Computed values

The O–O complex (Oᵢ–Oᵢ) in ZnGaInO₄ (space group P2/m, monoclinic) (Ga and Zn ordered in rows, charge -2, C1 symmetry, local vibrational mode: the 2nd highest of 2) was studied in DFT-r2SCAN (remark: its lab check passed, but had no case like this; the structure may be metastable in r2SCAN; may depend on the cell's size and k-points), where its ¹⁶O → ¹⁸O isotope shift of the harmonic frequency (both defect O atoms substituted) equals -32.8 1/cm.
The reaction O-[C4H12NSi]* + Hf(MeCp)2Me(OMe) → O-Hf(MeCp)2(OMe)* + [C4H12NSi]Me (Hf(MeCp)2Me(OMe) = methoxo(methyl)bis(methylcyclopentadienyl)hafnium) at a full inhibitor layer of bis(dimethylamino)dimethylsilane (bound by SiMe2(NMe2)2 + H* → SiC4H12N* + C2H7N; 2.1 per nm²) on amorphous SiO₂ with 4.1×10¹⁴ OH/cm² (lateral cell area 1.45 nm², under 10 Pa of gas) was studied in transition-state theory on r2SCAN+rVV10 (remark: not checked against measurements; a higher saddle may lie on the way; an unconfirmed saddle; one patch of a glass that a learned potential made; the slab has a lower form; with estimated vibrations), where its log10 of the net rate per site in s⁻¹ at 150 °C, ignoring competing reactions equals -26.0, its log10 of the net rate per site in s⁻¹ at 250 °C, ignoring competing reactions equals -21.5 and its log10 of the net rate per site in s⁻¹ at 350 °C, ignoring competing reactions equals -18.4.
Within rev-vdW-DF2, adsorbed SiO on Ru(0001) with preadsorbed Si at 15.7 atoms/nm² (cell cross-section 1.02 nm^2) (remark: this method missed its lab check on clean surfaces; the layer is metastable) is found to have a surface binding energy of the adsorbate, E_b (negative if bound) of -2.70 eV and a change in adsorption energy relative to the clean surface (positive = weaker binding) of 0.09 eV.